Computed values

Task: estimate the PET-OMat-S+D3(BJ) (machine-learned potential) result for the cadmium gallium bismuth selenide CdGa4Bi4Se (R3m).
Answer: shear modulus (Hill average) 18.42 GPa, Young's modulus (Hill average) 48.01 GPa, elastic constant C11 69.51 GPa, elastic constant C12 27.93 GPa, elastic constant C13 23.87 GPa and elastic constant C33 75.76 GPa

Task: estimate the r2SCAN meta-GGA result for tantalum(II) oxide (TaO) (R-3m).
Answer: lattice constant a 2.803 Å, lattice constant c 9.688 Å, density 14.88 g/cm³, mean distance to the nearest neighbour 2.286 Å, shortest distance from Ta to its first shell of neighbours 2.286 Å and longest distance from Ta to its first shell of neighbours 2.286 Å

Q: What does G0W0+BSE give for AlPS4 (I222)?
A: The binding energy of the lowest direct exciton is 1.038 eV and the refractive index at 589 nm with excitons is 2.120.

Task: estimate the r2SCAN meta-GGA result for Y6Cr2InN3 (C2/m) (remark: not the ground state).
Answer: density of states within about 0.4 eV of the Fermi level 0.530 states/eV per atom, spin polarisation near the Fermi level 12.99 %, largest spin moment on one atom 4.311 μB and energy of mixing from Y2InN and Y2CrN in the R-3m structure -11.82 meV/atom

Q: What does rSCAN give for Hf2S (P63/mmc) (-1.2% biaxial strain in the (10-10) plane)?
A: The calculated band gap is 0.00 eV.

Q: What does PET-OMat-S (machine-learned potential) give for MgZn2Cd2Te5 (P1)?
A: The volume is 33.1 Å³ per atom.

Q: What does PET-OMat-S (machine-learned potential) give for intermetallic Ta3RhPt2 (P4/mmm)?
A: The formation energy is -0.58 eV per atom.

Task: estimate the PET-OMat-S (machine-learned potential) result for intermetallic IrNiCu (I4mm) (under 7.5 GPa pressure) (remark: without LO-TO splitting).
Answer: highest zone-center phonon frequency 273 cm⁻¹